DFT results

formula; space group; method; remark; hole mass (harmonic mean over directions) [m_e]
SrZn2Sb2O8; P-3; PBEsol; doubtful; 5.089
ZrSn2S2Se4; C2/m; r2SCAN+D3(BJ); doubtful; 0.391
BaSrZnP2; Cmc21; LDA; -; 0.300
Na2CdBr2Cl2; Cmmm; WC; doubtful; 1.215